Task: estimate the PBE+D3(BJ) result for the (11-20) surface of Sr2Ag2AsPb (P-6m2) (7.1 Å film).
Answer: DOS near EF (about ±0.2 eV) 0.832 states/eV per atom